Calculated properties

Q: What does GGA-PBE give for GeSi2N4 [P21/m] (+1% biaxial strain in the (001) plane)?
A: The a-axis length is 7.871 angstrom, the length of lattice vector b is 3.015 angstrom, the cell parameter along the c axis is 7.799 angstrom, the ρ is 3.832 g/cm^3, the average nearest-neighbour interatomic distance is 1.762 angstrom and the shortest Ge–X distance (X in the first shell) is 1.837 angstrom.

Q: What does GGA-PBEsol give for Cd6S3Se2Te [Cm] (-0.5% uniaxial strain along [001])?
A: The a-axis length is 15.77 angstrom, the length of lattice vector b is 4.275 angstrom, the cell parameter along the c axis is 10.09 angstrom, the ρ is 5.347 g/cm^3, the average nearest-neighbour interatomic distance is 2.568 angstrom and the shortest Se–X distance (X in the first shell) is 2.613 angstrom.

Q: What does GGA-PBE give for cubic titanium [Im-3m] (at a pressure of 2 GPa)?
A: The a-axis length is 3.229 angstrom, the ρ is 4.722 g/cm^3 and the average nearest-neighbour interatomic distance is 2.796 angstrom.
Experiment gives Ti (bcc, Im-3m) at ambient pressure a = 3.32 Å. Experiment gives Ti (β (bcc), Im-3m) at ambient pressure a density of 4.35 g/cm³.

Q: What does r²SCAN give for tetragonal Ru8CuAl7 [I4/mmm] (+1.5% (001) biaxial strain)?
A: The a-axis length is 8.552 angstrom, the cell parameter along the c axis is 5.863 angstrom, the ρ is 8.218 g/cm^3, the average nearest-neighbour interatomic distance is 2.581 angstrom, the shortest Al–X distance (X in the first shell) is 2.590 angstrom and the maximum first-shell Al–neighbour separation r_max is 2.612 angstrom.

Task: estimate the PBE+U result for hexagonal Mn4InO8 [P63mc].
Answer: a-axis length 6.031 angstrom and cell parameter along the c axis 9.693 angstrom

Q: What does r²SCAN give for rock-salt CsCl [Fm-3m] (at 6 GPa)?
A: The a-axis length is 6.489 angstrom, the ρ is 4.092 g/cm^3, the average nearest-neighbour interatomic distance is 3.245 angstrom, the shortest Cl–X distance (X in the first shell) is 3.245 angstrom, the maximum first-shell Cl–neighbour separation r_max is 3.245 angstrom and the (V − V0)/V0 is -20.43 %.
Experimentally, CsCl (halite type, Fm-3m) at ambient pressure has a density of 3.23 g/cm³ (high-temperature phase). Experimentally, CsCl (β (B1), Fm-3m) at ambient pressure has a = 7.1 Å (above 730 K).

Q: What does GGA-PBEsol give for hexagonal Ba3PbNb2O9 [P63/mmc] (-1% (0001) biaxial strain)?
A: The a-axis length is 5.906 angstrom, the cell parameter along the c axis is 16.24 angstrom, the ρ is 6.425 g/cm^3, the average nearest-neighbour interatomic distance is 2.149 angstrom, the shortest O–X distance (X in the first shell) is 1.875 angstrom and the maximum first-shell O–neighbour separation r_max is 2.145 angstrom.

Q: What does r²SCAN give for orthorhombic palladium silicide [Pnnm]?
A: The a-axis length is 4.368 angstrom, the length of lattice vector b is 7.229 angstrom, the cell parameter along the c axis is 2.848 angstrom, the ρ is 8.897 g/cm^3, the average nearest-neighbour interatomic distance is 2.432 angstrom and the shortest Si–X distance (X in the first shell) is 2.432 angstrom.
Experimentally, Pd2Si (P-62m) has a density of 9.59 g/cm³.